Calculated properties

Calculations on the recoil ejection of H from the surface of rearranged amorphous InGaZnO<sub>4</sub> with OH (kick along the outward normal to the H atom, which has 1 H-O bond to the surface and is outermost, 1.16 nm² cell at 0 K) with r2SCAN (remark: a learned potential made the glass) yield a pre-recoil H–O bond distance between the kicked species and the surface of 0.96 Å, a Bader charge on the kicked H atom before the kick of 0.64 e and an average Bader charge on the bonded O neighbours prior to recoil of -1.29 e.
With r2SCAN with HSE06 band edges, we obtain for Bi substituting for P (Bi<sub>P</sub>) in cubic ordered Ga<sub>0.75</sub>Al<sub>0.25</sub>P [P-43m] (an ordered alloy, in the growth that favours it most, with chemical potentials relative to the elements of -0.05 eV for Bi and -1.05 eV for P) (remark: not checked against measurements) a ΔE<sub>f</sub>(q = 0) with the Fermi energy at the VBM of 0.99 eV and a defect formation energy E^f for a mid-gap Fermi level of 0.99 eV.
With LAK with a full core hole on r2SCAN geometries, we obtain for an O atom (neighbours Ga at 1.81 Å (which has 4 O), Ga at 1.83 Å (4 O), Zn at 2.05 Å (5 O)) in amorphous gallium zinc oxide with an atomic Ga:Zn ratio of 2:1 (defect-free, quenched sample 2, 1 eV broadening, energy scale calibrated to ZnO's measured peak) (remark: such values missed their lab check; a learned potential made the glass) an O K-edge onset energy (σ = 0.25 Mb) of 532.48 eV, an intensity-weighted mean energy of the O K-edge absorption (528–548 eV) of 538.69 eV, an energy of the 1st of 3 peaks in the oxygen K-edge X-ray absorption spectrum of 534.6 eV, an energy of the 2nd of 3 peaks in the O K-edge XANES of 536.3 eV and a position of the 3rd of 3 oxygen K-edge X-ray absorption peaks of 540.4 eV.
Calculations on Ti substituting for Ga (Ti<sub>Ga</sub>) in cubic GaAs (charge 0, spin 1/2, about D2d symmetry, nucleus: Ti with 4 As at 2.51 to 2.52 Å, part of the defect and with the most spin) with HSE06 (remark: transition-metal guests' couplings missed their lab check; much of the isotropic part may be the PAW potential's error; the orbital term is left out, and may be large) yield a ⁴⁷Ti principal hyperfine coupling constant (smallest in magnitude) of 11.4 MHz, a principal value of A(⁴⁷Ti) with the second-largest magnitude of 11.4 MHz, a largest-magnitude principal value of the ⁴⁷Ti hyperfine tensor of 54.3 MHz and a core-polarization contribution to the ⁴⁷Ti isotropic hyperfine coupling of 55.4 MHz.
With PW6B95-D3(BJ)//ωB97X-D3(BJ), we obtain for WO(OH)3Cl + H2O → WO(OH)4 + HCl (gas-phase protonolysis) (remark: the same calculation in ωB97M-V missed its lab check on transition metals' reaction enthalpies) a reaction enthalpy ΔH<sub>r</sub> (298 K) of 26.5 kJ mol⁻¹.
With PBEsol on HSE06 geometries, we obtain for Zr on Hf's site next to interstitial O in HfO2 [Pca21] (charge -1, spin 1/2, about C1 symmetry, nucleus: Zr with 8 O at 2.05 to 2.32 Å, part of the defect, 4.3 Å from the atom with the most spin) (remark: this charge is never the stable one; the electron may be partly the host's own) a quadrupole interaction constant eQV_zz/h for zirconium-91 of -19.9 MHz and a Voronoi spin population of the atom of 0.026 electrons.
Calculations on the vacancy-H pair (V<sub>O</sub>–H<sub>i</sub>) in ordered Hf<sub>0.5</sub>Zr<sub>0.5</sub>O<sub>2</sub> [Pc] (on the O site with 1 Hf + 2 Zr neighbours at a mean 2.11 Å, net spin 0 μB at charge +1 and 1 μB at charge 0) with r2SCAN + one-dimensional multiphonon theory with HSE06 coupling (remark: one charge is never the lowest (negative U); from an extrapolated curve; near or past the s-wave limit, so it only shows fast capture; such values missed their lab check badly, and real capture can be far faster) yield an electron capture cross-section σ<sub>n</sub> at 300 K via direct multiphonon emission, defect charge q = +1 before capture of 3.1e-14 cm².
Calculations on a Zn atom (neighbours O at 2.03, 2.03 and 2.05 Å; H at 1.54 Å; nearest metal Zn at 2.67 Å; 1.54 Å from the defect) at an O vacancy with one H 2.2 Å away (charge -1; as H on metal; the missing O was bonded to 1 In and 3 Zn; the metals nearest to the vacant site are Zn at 1.5 Å, In at 1.9 Å, Zn at 2.4 Å, Zn at 2.5 Å and Zn at 3.7 Å) in amorphous multicomponent oxide with In, Ga and Zn cations in a mole ratio of 2:1:2 with r2SCAN (remark: such values missed their lab check; a learned potential made the glass; metals trap two of the electrons, and in HSE06 such forms are almost never as stable as charge +1) yield a zinc-67 quadrupolar coupling C_Q of -31.6 MHz and an electric field gradient asymmetry parameter of 0.77.
Calculations on an N atom (bonded to 2 H and C, and to Mo of the surface) of intact adsorbed MeNH2 on pristine molybdenum (110) substrate (coverage 0.89 per nm²) with r2SCAN+rVV10 yield a nitrogen–hydrogen bond length of 1.02 Å, a nitrogen–carbon bond length of 1.48 Å, an interatomic distance of the N-Mo bond (adsorbate to substrate) of 2.29 Å and a height above the topmost non-hydrogen atom of the adsorbate-free surface of 2.4 Å.
Calculations on the vacancy-H pair (V<sub>Se</sub>–H<sub>i</sub>) in zinc-blende ZnSe [F-43m] (charge -1, C2v symmetry, local vibrational mode: the 3rd highest of 3, a bend or wag of H across its bonds to Zn and Zn) with HSE06 at r2SCAN's lattice (remark: the cell may be too small) yield a harmonic vibrational frequency (64-site supercell, single k-point) of 543 cm^-1.
With LAK on r2SCAN geometries, we obtain for InGaZnO4 (R3m) with Y on 6.25% of the In sites (7.7×10²⁰ cm⁻³) (crystal with Ga and Zn in separate layers, periodic array of neutral dopants, at the undoped r2SCAN lattice, no spin-orbit coupling) (remark: not checked against measurements) a host-band free-carrier density normalised to the dopant density of 0.00.
Calculations on the second transition state in the aqueous cleavage of the Ge-Ge bond of Ge(OH)3-GeH3 (a cluster model of germanium) by HF2⁻ with NH4⁺ (3 further explicit waters, etchant at 1 mol/L, its parts already together, associative path; at this point: Ge-Ge breaks) with B3LYP-D4/C-PCM yield a distance between the central Ge and the leaving Ge of 3.605 Å and a modulus of the imaginary frequency ω<sub>i</sub> of 65 cm^-1.
With optB88-vdW on rev-vdW-DF2 geometries, we obtain for an ordered monolayer of the amine C8H19N (R-NH2 → RNH2*, R = octyl) on bare rutile SnO<sub>2</sub>(110) (2.33 molecules per nm², 1 per cell) (remark: not checked against measurements; sensitive to the slab's thickness) an energy of reaction per attached molecule starting from the unfunctionalised substrate and the gas (negative if downhill) of -2.86 eV.
With PBEsol on HSE06 geometries, we obtain for N on O's site next to Zr on Al's site in alpha-Al2O3 [R-3c] (charge -1, spin 1/2, about C1 symmetry, nucleus: O with 3 Al at 1.81 to 2.04 Å and 1 Zr at 2.22 Å, 2.22 Å from the atom with the most spin) (remark: the sign means little, as η is near 1) a ¹⁷O NQCC of 2.36 MHz.
With r2SCAN, we obtain for polar orthorhombic (Pca21) ZrO<sub>2</sub> with Ga on 3.12% of the cation sites and V on 3.12% of the cation sites (stress-free, one quasi-random Zr30GaVO64 cell, uniform polarization reversal through the tetragonal structure) (remark: not checked against measurements) a ΔE<sub>sw</sub> (switching barrier) of 17.0 meV per formula unit, a ΔE(reversed − initial), same dopant site occupancy of 2.7 meV per formula unit and a ½ΔP on switching, c-axis component of 43.2 μC/cm2.
With HSE06 ΔSCF on r2SCAN geometries, we obtain for a Ga atom (neighbours O at 1.81, 1.87, 1.88 and 1.94 Å; nearest metal Ga at 2.89 Å; 2.6 Å from the defect) at an O vacancy (charge +2; the missing O was bonded to 2 In and 1 Ga; nearest metals Ga at 2.6 Å, In at 2.6 Å, In at 2.8 Å, In at 3.2 Å and In at 3.4 Å) in amorphous In-Ga oxide (In:Ga = 2:1) (remark: not checked against measurements; a learned potential made the glass; includes a lasting rearrangement of the glass; without the cell's charged background, about 0.2 eV higher per unit of positive charge) a Ga 2p binding energy relative to the average for gallium in the defect-free film of 0.38 eV.
With RPBE//r2SCAN+rVV10, we obtain for the etch step *NH + HCl(g) → Cl (held as an anion, near the surface but with no covalent bond to it) + *NH-H (HCl splitting its H-Cl bond) on AlN(10-10) facet whose top Al atoms each carry one NH<sub>2</sub> and whose top N atoms each carry one H (0.93 nm² cell) (remark: not checked against measurements; other bonds change too) an E(product) − E(separated reactants) of -0.90 eV.
Calculations on [SnCl(H<sub>2</sub>O)<sub>3</sub>]⁺(aq) + Cl⁻(aq) ⇌ [SnCl<sub>2</sub>(H<sub>2</sub>O)](aq) + 2 H<sub>2</sub>O with r2SCAN-D4/SMD//B3LYP-D4 with 12 explicit outer waters (remark: the same calculation in ωB97M-V/SMD missed its lab check; the method's mean absolute error on like measurements is 2.9 log units) yield a common logarithm of the equilibrium binding constant at 25 °C of 0.9.
Calculations on the surface dissociation step CH<sub>3</sub>CH* + * → CH<sub>2</sub>CH* + H* on Hf/N-terminated HfN(100) with harmonic transition-state theory on RPBE//rev-vdW-DF2 yield a log10 of the forward rate coefficient in s⁻¹ at 200 °C of 5.8, a log10 of the forward rate coefficient in s⁻¹ at 300 °C of 7.0, a log10 of the forward rate coefficient in s⁻¹ at 400 °C of 7.8 and a lg(k<sub>rev</sub>/s⁻¹) at 300 °C, site-normalised, unit coverages of 4.5.
Calculations on an O atom (bonded to 3 In and 1 Zn; 3.27 Å from the defect) at interstitial H (charge +1; as a hydroxyl; nearest metals Zn at 2.5 Å, In at 2.8 Å, In at 2.9 Å, In at 2.9 Å and In at 3.0 Å) in amorphous multicomponent oxide with In, Ga and Zn cations in a mole ratio of 10:1:1 with LAK on r2SCAN geometries (remark: such values missed their lab check; a learned potential made the glass) yield a ¹⁷O NMR quadrupolar coupling parameter C_Q of 1.70 MHz.
Calculations on a Cl atom (in Cl3HMoO2; bonded to Mo; accepting 2 H bonds from O; one of 2 alike) of the adsorbed product of the step O-MoCl4* + H2O2 → O-MoCl3(OOH)* + HCl (earlier: MoCl5 binds at O-H and loses Cl as HCl) on α-cristobalite SiO<sub>2</sub>(101) slab with single (Q3) silanols at a coverage of 4.9 nm⁻² (coverage 0.61 per nm²) with r2SCAN on r2SCAN+rVV10 geometries (remark: the product may have lower forms) yield a ground-state Bader charge of Cl of -0.59 e, a final-state Bader charge of Cl, including the core-hole charge of 0.06 e, a core-hole-induced increase in the adsorbate's Bader electron count (overestimates CT) of 0.17 and a spread of the Cl 2p3/2 initial-state shifts across like atoms (highest minus lowest) of 0.06 eV.
With ωB97X-D3(BJ), we obtain for the gas-phase protolysis Hf(OH)2Cl2 + H2O → Hf(OH)3Cl + HCl a R_Hf–Cl (reacting bond in reactant 1) of 2.35 Å, a Mayer bond order of the reacting Hf-Cl bond in the first reactant of 1.05, a Hirshfeld charge q_Hf in reactant 1 of 0.78 e, a second reactant's reacting H–O bond length of 0.96 Å and a second-reactant Mayer bond order for the H–O bond that undergoes reaction of 1.00.
Calculations on the B-C pair (B<sub>Si</sub>–C<sub>Si</sub>) in 3C-SiC (3C polytype, charge 0, Cs symmetry, local vibrational mode: the 4th highest of 6, mostly of atoms other than the defect's C and B, in a phonon gap) with r2SCAN (remark: its lab check passed, but had no case like this) yield a change in harmonic wavenumber when the defect's carbon-12 atom is replaced by carbon-13 of -1.3 cm^-1 and a Δω<sub>harm</sub> (¹²C→¹³C, one C at 1.68 Å from defect C) of -7.6 cm^-1.
Calculations on an interstitial H atom near the interface of a SiO<sub>2</sub> layer on Si(111) (3.4 Å into the amorphous SiO2 from interface 1, bonded to 1 O at charge +1, bonded to 1 Si at charge -1, Fermi level at the VBM of Si, against H2 molecules) with HSE06 (remark: one site in one model; its rebonding leaves an atom further out short of a bond; the H stays a proton, with its electrons on the stack's own atoms; not checked against measurements) yield an E<sub>form</sub>(q = 0) of 2.06 eV.
With B2GP-PLYP-D3(BJ)//ωB97X-D3(BJ), we obtain for the gas-phase dissociative ionization e⁻ + Sc(iPr)Cl2 → ScCl2⁺ + iPr + 2 e⁻ (remark: not checked against measurements) a thermochemical threshold at 0 K of 9.85 eV.
With HSE06, we obtain for Sc substituting for Zn (Sc<sub>Zn</sub>) in tetragonal ordered Mg<sub>0.5</sub>Zn<sub>0.5</sub>Se [P-4m2] (an ordered alloy) (remark: this method missed its lab check on levels) a luminescence band width at 300 K for capture of a hole by the defect with charge 0 of 0.31 eV.
With DD-PBE0, we obtain for H at an interstitial site in amorphous Sn-Zn oxide (Sn:Zn = 1:2 at. ratio) (remark: a learned potential made the glass; not checked against measurements; some of its traps are shallow in r2SCAN, and may ionise in a larger cell) a standard deviation across sites of the energy of a hydroxyl next to two trapped electrons relative to the hydride in charge state -1 of 0.33 eV.
Calculations on the Bi-Te pair (Bi<sub>Si</sub>–Te<sub>Si</sub>) in diamond cubic Si [Fd-3m] (net spin 0 μB at charge +3 and 1 μB at charge +2) with HSE06 (remark: one charge is never the lowest (negative U); the pair isn't bound at some charges; such energies were too low in their lab check) yield a vertical photoluminescence energy for electron capture at charge +3 of 0.87 eV and a vertical excitation energy from the VBM to the defect level, initial charge state +3 of 0.27 eV.
With r2SCAN+rVV10, we obtain for a germanium adatom on platinum (111) (remark: the program warned about an electronic state) a shortest adatom–Pt bond length at the global-minimum site of 2.43 Å, an adsorption height at the most stable site, measured from the clean surface's topmost atom of 1.90 Å, a Bader charge at the most stable site of 0.68 e, an absolute value of the Hirshfeld-projected spin moment on the adatom, most stable site of 0.00 μB and an energy of the hcp hollow relative to the fcc hollow of 0.003 eV.
Calculations on SiCl<sub>4</sub> adsorbed on Ni/Si-terminated NiSi(111) precovered with 0.6 iPr-dad per nm² (1.54 nm² cell, iPr-dad: 1,4-diisopropyl-1,4-diazabutadiene) with rev-vdW-DF2 (remark: this method missed its lab check on clean surfaces; the clean surface's cell may differ in width) yield an adsorption energy relative to that on the clean surface (positive = destabilized) of -0.10 eV.
With LAK on r2SCAN geometries, we obtain for an In atom (bonded to 6 O at 2.08 to 2.25 Å) in amorphous indium gallium oxide with an atomic In:Ga ratio of 1:2 (defect-free, quenched sample 7) (remark: such values missed their lab check, which had only other elements; a learned potential made the glass; the sign means little, as η is near 1) a ¹¹⁵In quadrupole coupling C_Q (eQV_zz/h) of -230 MHz.
Calculations on the recoil ejection of MgF4 from the surface of MgO(100), initially bare, with O swapped for 2 F at 2.8 nm⁻² (kick along the outward normal to the group MgF4 as a whole with ligands that it shared with its neighbours, which has 4 F-Mg bonds to the surface and whose Mg is outermost, 1.41 nm² cell at 0 K) with r2SCAN molecular dynamics (remark: not checked against measurements; the fragment may still share charge with the slab where its flight was stopped) yield a residual outward E<sub>trans</sub> of escaped MgF<sub>4</sub> (est., E<sub>recoil</sub> = 17.76 eV) of 0.81 eV.